DFT results

LaFeNi8Cu4 [I4/mcm] by r²SCAN -> V/N 12.8 A^3/atom
MgPdSi [P-62m] by r²SCAN -> calculated density 5.52 g/cm³, E_coh per atom 3.97 eV per atom, DOS at EF 0.322 per eV per atom
Mn2Ni4GaGe [P4/mmm] by r²SCAN -> total magnetic moment per atom 1.16 μB/atom
LiBiHf2O6 [Pmc21] by r²SCAN -> total magnetic moment per atom 0.00 μB/atom
Gd2Ni5Cu8Al4 [C2/m] by r²SCAN -> modulus of rigidity (G) 57 GPa, Young's modulus 150 GPa
AgLaOS [P4/nmm] by GGA-PBE -> E_form -2.00 eV per atom
MgBe4S5 [I-4], compare: mixture by RPBE -> RPBE equilibrium volume 16.40 A^3/atom, ΔEf (RPBE) -1.037 eV per atom
YScCuZn [P4/nmm] by r²SCAN -> total magnetic moment per atom 0.00 μB/atom
KCdSb [P63/mmc] by GGA-PBE -> V/N 36.1 A^3/atom
BeSc(OH)5 [Cc] by r²SCAN+rVV10 -> calculated density 2.36 g/cm³, energy relative to competing phases 39 meV/atom, E_coh per atom 4.80 eV per atom
KCaSb [P4/nmm] by GGA-PBE -> calculated density 2.81 g/cm³, energy relative to competing phases -70 meV/atom, E_coh per atom 2.63 eV per atom
InCl [Pnma] by r²SCAN+rVV10 -> calculated density 4.42 g/cm³, E_coh per atom 2.97 eV per atom; vs lab value: InCl (P213): cohesive energy 2.95 eV per atom; InCl (phase not stated): density 4.19 g/cm³ (cubic)